Compound	Symmetry	System	Theory	Remark	Result	measured
GaAl2PAs2(010) slab	Imm2	film thickness 6.0 Å	PBE+SOC	-	computed smallest direct gap 0.700 eV	-
SnGeSiN4	Imma	Al(Ge) defect, on 1 of 4 sublattice sites	r2SCAN	doubtful: the moment doesn't fit the electron count, so bands are partly filled on this k-mesh	total spin moment per cell 0.841 Bohr magnetons; maximum atom-resolved spin moment 0.079 Bohr magnetons	-
ordered In0.2Ga0.4Al0.4As	Cm	V(As)[0] defect (next to 1 Ga and 3 In), 30-atom cell, μi = μi(pure element)	MACE-MPA-0 (machine-learned potential)	-	energy of formation 1.26 eV	-
HfSiC2	R3m	-	r2SCAN	doubtful	formation energy -0.17 eV per atom	-
Cu3Al2(001) slab	C2/m	film thickness 15.5 Å	PBEsol	-	density of states N(E) averaged over approximately EF ± 0.2 eV 0.293 states/eV per atom	-
orthorhombic PdSe2	Pbca	-	PBE	-	density of states N(E) averaged over approximately EF ± 0.4 eV 0.571 states/eV per atom	-
Zr4Co2FeNiIn2	Amm2	-	PET-OMat-S (machine-learned potential)	-	atomic volume 17.2 Å³ per atom	-
MnP-type palladium monosilicide(010) slab	-	film thickness 6.9 Å	PBEsol	-	density of states N(E) averaged over approximately EF ± 0.2 eV 0.368 states/eV per atom	-
TiSnS4	C2/m	2D form, 1L	LDA	-	formation energy -0.93 eV per atom	-
rutile vanadium(IV) oxide(001) slab	P4_2/mnm	film thickness 7.1 Å	r2SCAN	-	density of states N(E) averaged over approximately EF ± 0.2 eV 0.335 states/eV per atom; spin polarization around the Fermi energy 99.88 %; maximum atom-resolved spin moment 1.058 Bohr magnetons	-
Al2CTe	R3m	V(C)[0] defect, 28-atom supercell	PBEsol	doubtful: the moment doesn't fit the electron count, so bands are partly filled on this k-mesh	total spin moment per cell 0.656 Bohr magnetons; maximum atom-resolved spin moment 0.024 Bohr magnetons	-
bcc elemental iron	-	H(i)[0] defect, 32-atom cell, μi = μi(pure element)	SevenNet-0 (machine-learned potential)	-	energy of formation 0.37 eV	-
Li5CuO2S	P4/mmm	Cl(S) defect, on 1 of 4 sublattice sites	PBE	doubtful: the moment doesn't fit the electron count, so bands are partly filled on this k-mesh	total spin moment per cell 0.703 Bohr magnetons; maximum atom-resolved spin moment 0.014 Bohr magnetons	-
GeCSi10	Cm	-	MACE-MPA-0 (machine-learned potential)	-	arithmetic mean of the Voigt and Reuss shear moduli 44.83 GPa; E_Hill 111.7 GPa; highest Gamma-point phonon wavenumber of the calculated cell 485.7 cm⁻¹; mixing enthalpy with respect to C2/m GeSi5 and C2/m CSi5 5.603 meV atom⁻¹; polycrystalline Poisson's ratio ν (Hill average) 0.246; Vickers hardness predicted by an empirical model 6.769 GPa	-
ordered AlP0.8As0.2	R3m	V(Al)[0] defect (site 2 of 5), 70-atom supercell	PBE	doubtful: the moment doesn't fit the electron count, so bands are partly filled on this k-mesh	total spin moment per cell 1.211 Bohr magnetons; maximum atom-resolved spin moment 0.286 Bohr magnetons	-
zinc-blende ZnS	-	-	WC	-	computed largest gap near EF 2.369 eV; computed gap between the highest occupied and lowest unoccupied levels 2.369 eV	band gap 3.6 eV (sphalerite, at Γ)
3R-tantalum disulphide	-	2D form, 1L	WC	doubtful: it includes the strain energy of another functional's geometry	formation energy -1.16 eV per atom	-
ordered Cd0.5Hg0.5Cl2	C2/m	-	PBE+D3(BJ)	-	length of lattice vector a 11.88 Å; b-axis lattice constant 3.890 Å; lattice constant c 6.751 Å; density 4.929 g/cm^3; avg. NN distance rNN 2.662 Å; conventional unit-cell parameter β 100.8 deg	-
Mo2Co	I4/mcm	-	PBEsol	without LO-TO splitting	maximum zone-center phonon frequency (no LO-TO splitting) 333 cm⁻¹	-
beta-manganese monoboride(001) slab	-	film thickness 6.2 Å	PBE	-	work function Φ 4.77 eV	-
VAsBr	P3m1	-	LDA	-	total magnetic moment per atom 0.00 Bohr magnetons per atom	-
HgZrS3	R-3c	-	PBEsol	-	length of lattice vector a 6.594 Å; lattice constant c 17.65 Å; density 5.816 g/cm^3; avg. NN distance rNN 2.487 Å; mean interatomic distance between mercury and its 3 nearest neighbouring atoms 2.473 Å	-
LaNbO4	I41/a	neutral La vacancy, 24-atom cell	SCAN	-	total spin moment per cell 3 Bohr magnetons; maximum atom-resolved spin moment 0.491 Bohr magnetons	-
2H-LiNbS2	-	Li(Nb)[0] defect, 32-atom supercell	HSE06	doubtful: the moment doesn't fit the electron count, so bands are partly filled on this k-mesh	computed gap between the highest occupied and lowest unoccupied levels 0.000 eV; total spin moment per cell 1.009 Bohr magnetons; maximum atom-resolved spin moment 0.236 Bohr magnetons	-
hexagonal α-dialuminum trisulfide	-	As(S) defect (site 2 of 3), on 1 of 18 sublattice sites	PBE	-	energy of substitution 2.55 eV	-
SnGe2(10-11) slab	P-3m1	H-passivated thin film, t = 7.0 Å	PBE	-	work function Φ 4.29 eV	-
potassium tetrafluorogallate (KGaF4)	I-4m2	(100) slab, film thickness 3.7 Å	PET-MAD-S 1.6 (machine-learned potential)	-	surface energy γ 0.28 J m-2	-
Si5C3Ge2	Cm	V(C)[0] defect (site 3 of 3), 30-atom supercell	PBE	-	density of states N(E) averaged over approximately EF ± 0.4 eV 0.222 states/eV per atom	-
MoSTe	P6_3mc	N(S) defect, 25% N substitution	PBE+D3(BJ)	-	length of lattice vector a 3.284 Å; lattice constant c 12.47 Å; avg. dopant–NN distance (3 neighbors) 2.043 Å; change in cell volume per atom -3.905 %	-
ordered GaSe0.5S0.5	P-6m2	Hg(Ga) defect (next to 1 Ga and 3 Se), on 1 of 16 sublattice sites	r2SCAN+D3(BJ)	doubtful: it includes the strain energy of another functional's geometry	energy of substitution 2.03 eV	-
orthorhombic NiGe	Pnma	(010) surface, 5.2 Å film	PBE	-	work function Φ 4.44 eV	-
KCd13	Fm-3c	In(Cd) defect (12-fold site), on 1 of 26 sublattice sites	RPBE	doubtful: it includes the strain energy of another functional's geometry	energy of substitution 0.40 eV	-